Calculations on tetragonal FeRu4Ir4 (I4/mmm, #139) with DFT-r2SCAN yield an interband part of Im ε(ω) at a photon energy of 3 eV of 24 and an interband part of Im ε(ω) at a photon energy of 5 eV of 6.6.
Calculations on CaHfO3 (P4mm) with DFT-HSE06 yield a theoretical bandgap of 5.17 eV.
Calculations on WMo14Cr (P4/mmm) with DFT-r2SCAN yield a K_0 of 261 GPa.
With r²SCAN+rVV10, we obtain for tetragonal SrMnBi2 (I4/mmm, #139) an interband part of Im ε(ω) at a photon energy of 0.5 eV of 10, an interband part of Im ε(ω) at a photon energy of 0.75 eV of 8.3, an interband part of Im ε(ω) at a photon energy of 1 eV of 5.1, an interband part of Im ε(ω) at a photon energy of 1.25 eV of 5.2, an interband part of Im ε(ω) at a photon energy of 1.5 eV of 5.9 and an interband part of Im ε(ω) at a photon energy of 2 eV of 8.0.